Calculated properties

Crystal	Symmetry	System	Method	Remark	Result
Fe6Be2H	Fm-3m	double counting: fixed, kelvin: 600	r2SCAN+DMFT at 600 K with a fixed double counting, paramagnetic	-	paramagnet's gap by DMFT 0.0 eV
Zr2KN3	P-3m1	-	DFT-r2SCAN	-	bulk modulus 138 GPa
P63mc AlN(11-20) on Cmc21 Ge2ON2(110)	-	-	r2SCAN+rVV10	-	work of separation 3.24 J/m²; shortest distance across 1.85 Å; interface dipole -0.149 eV
SrSnO3 (001) grown on BiInO3 (100)	-	-	r2SCAN+rVV10	-	work of separation 2.57 J/m²; shortest distance across 2.05 Å; interface dipole -0.343 eV
film of Ag (111) on SrN2O6 (111)	-	-	r2SCAN+rVV10 with HSE06 band edges	this method failed a lab check: a barrier's change between two metals on one substrate	electron barrier 0.686 eV; hole barrier 5.10 eV
SnO2 (101) grown on Ba3As2O8 (0001), lattice match 2	-	-	r2SCAN+rVV10	-	work of separation 0.526 J/m²; shortest distance across 2.84 Å; interface dipole 0.965 eV
PbI2 (0001) [4H polytype] grown on Te4O9 (0001)	-	-	r2SCAN+rVV10	-	work of separation 0.223 J/m²; shortest distance across 3.47 Å; interface dipole 0.0160 eV
P63/mmc GaS(0001) on P-3m1 La2O3(0001)	-	-	r2SCAN+rVV10	-	work of separation 0.302 J/m²; shortest distance across 3.11 Å; interface dipole -0.0646 eV
Rb2Te (110) covered by BaTe (100), lattice match 2	-	-	r2SCAN+rVV10 with HSE06 band edges	-	valence offset (film less substrate) 0.00179 eV; conduction offset (film less substrate) -0.475 eV
Y2MoO6 (010) covered by cubic ZnS (110), lattice match 3	-	-	r2SCAN+rVV10 with HSE06 band edges	-	valence offset (film less substrate) 1.54 eV; conduction offset (film less substrate) 1.61 eV
I-42d CuAlS2(110) on Fm-3m ZrO2(110)	-	-	r2SCAN+rVV10 with HSE06 band edges	-	valence offset (film less substrate) 3.36 eV; conduction offset (film less substrate) 1.50 eV
Al3Ir	P63/mmc	-	DFT-r2SCAN	-	formation energy -0.74 eV per atom
Co2MnSi (111) grown on rhombohedral Al2O3 (0001)	-	-	r2SCAN+rVV10	this method failed a lab check: work of separation	work of separation 1.83 J/m²
Zn2BeP2	I41/amd	-	DFT-r2SCAN	-	shear modulus 46 GPa; Young's modulus 116 GPa
film of Yb (100) on MgS (100)	-	-	r2SCAN+rVV10 with HSE06 band edges	this method failed a lab check: a barrier's change between two metals on one substrate	electron barrier 0.671 eV; hole barrier 3.16 eV
monoclinic Al2O3 (100) covered by CaTe (100)	-	-	r2SCAN+rVV10 with HSE06 band edges	-	valence offset (film less substrate) 3.56 eV; conduction offset (film less substrate) -1.06 eV
P63/mmc C(0001) on Fm-3m Cu(111)	-	-	r2SCAN+rVV10	-	work of separation 0.455 J/m²; shortest distance across 2.89 Å; contact potential -0.402 eV
monolayer MoTe2 on Ti2CCl2	-	-	r2SCAN+rVV10 with HSE06 band edges	this method failed a lab check: a barrier's change between two contacts, against spectra	electron barrier 0.845 eV; hole barrier 0.531 eV
orthorhombic SrZrO3 (010) grown on PbZrO3 (001)	-	-	r2SCAN+rVV10	-	work of separation 2.76 J/m²; shortest distance across 2.06 Å; interface dipole -1.29 eV
Lu2Sn2O7 (110) covered by cubic ZnS (110)	-	-	r2SCAN+rVV10 with HSE06 band edges	-	valence offset (film less substrate) 1.57 eV; conduction offset (film less substrate) 0.518 eV
RbLaO2 (10-14) covered by Si (100)	-	-	r2SCAN+rVV10 with HSE06 band edges	-	valence offset (film less substrate) 3.00 eV; conduction offset (film less substrate) -0.632 eV
bilayer with ZrSSe on top of PtTeS	-	-	r2SCAN+rVV10	-	binding energy 14.7 meV/Å²; spacing 3.31 Å; interface dipole -0.0811 eV
Pt2InSn	P-6m2	(21-30) surface	DFT-r2SCAN	-	surface energy 1.16 J/m²
film of ScRh3 (100) on BaO (100), lattice match 2	-	-	r2SCAN+rVV10 with HSE06 band edges	this method failed a lab check: a barrier's change between two metals on one substrate	electron barrier 1.50 eV; hole barrier 1.73 eV
monolayer ZrSe2 on Pd(100)	-	-	r2SCAN+rVV10	-	unrelaxed work of separation 1.48 J/m²; spacing 2.16 Å; work function of the contact 5.18 eV; change of vacuum level on adding the sheet 0.0203 eV
Sb2Se3 (100) grown on Bi2S3 (100)	-	-	r2SCAN+rVV10	-	work of separation 0.481 J/m²; shortest distance across 3.30 Å; interface dipole -0.136 eV
PtW/a-SiO2 gate stack	-	-	r2SCAN with HSE06 band edges	a learned potential made the glass; doubtful	hole barrier 4.54 eV
Ti3MgN	Pm-3m	-	DFT-r2SCAN	-	energy given off on taking up solid Mg 0.00 eV per Mg atom; mass that the first step takes up as Mg 0.0 %
Fm-3m NaF(100) on R-3 SbI3(10-11)	-	-	r2SCAN+rVV10	-	work of separation 0.128 J/m²; shortest distance across 3.09 Å; interface dipole -0.343 eV
CaO (100) grown on InOF (011)	-	-	r2SCAN+rVV10	-	work of separation 0.997 J/m²; shortest distance across 2.21 Å; interface dipole -1.24 eV
hexagonal GaN (10-10) grown on La2O2S (01-11)	-	-	r2SCAN+rVV10	-	work of separation 1.09 J/m²; shortest distance across 1.86 Å; interface dipole 0.759 eV
In0.1875Ga0.8125As0.6875Sb0.3125/In0.25Al0.75As0.4375Sb0.5625 heterojunction grown on InP(001)	-	-	HSE06+SOC	-	electron barrier from the first layer into the second 0.705 eV; hole barrier from the first layer into the second 0.0769 eV; theoretical first layer's gap 0.569 eV; theoretical second layer's gap 1.35 eV